Formula & Space group & Case & Theory & Result & experiment \\
\hline
Mg3Sb2 & P-3m1 & +1% biaxial strain in the (11-20) plane & r2SCAN meta-GGA & lowest zone-center optical phonon frequency (negative if imaginary) 75.74 cm-1 & - \\
ordered W0.5Mo0.5 & Cmmm & (010) in-plane biaxial strain of +3% & DFT-LDA & lowest zone-center optical phonon frequency (negative if imaginary) 114.1 cm-1 & - \\
W2PtNi & Pmmm & +1.5% biaxial (001) strain at constant perpendicular cell length & EAM (force field) & lowest zone-center optical phonon frequency (negative if imaginary) 33.10 cm-1 & - \\
ordered Si0.5Ge2.5N4 & Pm & - & DFT (PBEsol) & lowest zone-center optical phonon frequency (negative if imaginary) 108.0 cm-1 & - \\
alpha-NaAlO2 & R-3m & (0001) in-plane biaxial strain of +1.2% & DFT (PBE) & lowest zone-center optical phonon frequency (negative if imaginary) 186.7 cm-1; average high-frequency dielectric constant 2.999; polarization-averaged long-wavelength refractive index 1.732; signed birefringence (n_ε − n_ω) -0.073 & unstrained NaAlO2 (Pna21): refractive index = 1.566 (at 589 nm) \\
CoFe & P-6m2 & - & SevenNet-l3i5 (machine-learned potential) & lowest zone-center optical phonon frequency (negative if imaginary) 134.2 cm-1 & - \\
HfSc3N4 & Pm-3m & - & MACE-MPA-0 (machine-learned potential) & lowest zone-center optical phonon frequency (negative if imaginary) 161.1 cm-1 & - \\
2H-SiC & P6_3mc & (0001) in-plane biaxial strain of -0.75% & GFN1-xTB (tight binding) & lowest zone-center optical phonon frequency (negative if imaginary) 233.9 cm-1 & - \\
AgInCl4 & C2/m & +0.75% biaxial strain in the (100) plane & DFT-LDA & lowest zone-center optical phonon frequency (negative if imaginary) 35.36 cm-1 & - \\
ordered Hf0.5Zr0.5O2 & P-4m2 & -2.25% biaxial (001) strain at constant perpendicular cell length & DFT (PBE) & lowest zone-center optical phonon frequency (negative if imaginary) 111.5 cm-1; average high-frequency dielectric constant 5.258 & - \\
GeSiO4 & Cmmm & -1% biaxial strain in the (001) plane & rigid-ion Morse (force field) & lowest zone-center optical phonon frequency (negative if imaginary) 176.0 cm-1 & - \\
RbYTiO4 & I4mm & lattice fixed to that of RbLaTiO4 & DFT (PBEsol) & lowest zone-center optical phonon frequency (negative if imaginary) -161.1 cm-1; average high-frequency dielectric constant 4.083 & - \\
GaB3N3As & Pmm2 & - & MACE-MPA-0+D3(BJ) (machine-learned potential) & lowest zone-center optical phonon frequency (negative if imaginary) -130.4 cm-1 & - \\
InAl2NP2 & I-4m2 & - & PET-OMat-S (machine-learned potential) & lowest zone-center optical phonon frequency (negative if imaginary) 81.46 cm-1 & - \\
hexagonal close-packed Zn & - & ε_[0001] = -1%, uniaxial & PET-OMat-S (machine-learned potential) & lowest zone-center optical phonon frequency (negative if imaginary) 68.46 cm-1 & - \\
2H-WSe2 & - & ε_[0001] = -3.6%, uniaxial & optB88-vdW & lowest zone-center optical phonon frequency (negative if imaginary) 29.06 cm-1 & - \\
BaBiS2F & P4/nmm & - & PBE+D3(BJ) & lowest zone-center optical phonon frequency (negative if imaginary) -95.65 cm-1 & - \\
Li2MgCd & Fm-3m & - & PET-MAD-S 1.6 (machine-learned potential) & lowest zone-center optical phonon frequency (negative if imaginary) 132.3 cm-1 & - \\
PtSSe & - & 2D slab, biaxial strain ε_∥ = +0.8% & DFT (PBEsol) & lowest zone-center optical phonon frequency (negative if imaginary) 207.0 cm-1 & - \\
ScInO3 & R3c & (0001) in-plane biaxial strain of -4.5% & DFT (PBE) & lowest zone-center optical phonon frequency (negative if imaginary) 137.8 cm-1 & - \\
BiTaS2 & R-3m & - & PET-OMAD-S (machine-learned potential) & lowest zone-center optical phonon frequency (negative if imaginary) -95.43 cm-1 & - \\
Ni5Li4Ga & P4/m & - & PET-OMat-S (machine-learned potential) & lowest zone-center optical phonon frequency (negative if imaginary) 81.97 cm-1 & - \\
lonsdaleite Si & - & (0001) in-plane biaxial strain of -2.25% & revPBE & lowest zone-center optical phonon frequency (negative if imaginary) 105.8 cm-1 & - \\
Ca2SnZrO6 & Fm-3m & at 15 GPa & DFT (PBEsol) & lowest zone-center optical phonon frequency (negative if imaginary) -269.9 cm-1 & - \\
zincblende GaAs & F-43m & (001) in-plane biaxial strain of +3% & revPBE & lowest zone-center optical phonon frequency (negative if imaginary) 239.6 cm-1 & - \\
InAlPSb & Pmm2 & - & DFT (PBE) & lowest zone-center optical phonon frequency (negative if imaginary) 64.54 cm-1 & - \\
BaCaTi2O6 & Fm-3m & (110) in-plane biaxial strain of +3% & PET-OMAD-S (machine-learned potential) & lowest zone-center optical phonon frequency (negative if imaginary) -241.4 cm-1 & - \\
Pb2MgSe2Te & P-3m1 & ε_[0001] = +2.4%, uniaxial & PET-MAD-S 1.6 (machine-learned potential) & lowest zone-center optical phonon frequency (negative if imaginary) 42.26 cm-1 & - \\
AgCl & P6_3mc & - & PET-OMat-S (machine-learned potential) & lowest zone-center optical phonon frequency (negative if imaginary) 25.52 cm-1 & - \\
NbBi & I41md & +1.6% biaxial strain in the (001) plane & DFT (PBE) & lowest zone-center optical phonon frequency (negative if imaginary) 80.69 cm-1 & - \\
GaBNP & P3m1 & - & DFT (PBEsol) & lowest zone-center optical phonon frequency (negative if imaginary) 156.4 cm-1 & - \\
Hf3Mo3C2N4 & P-3m1 & - & SevenNet-0 (machine-learned potential) & lowest zone-center optical phonon frequency (negative if imaginary) 45.93 cm-1 & - \\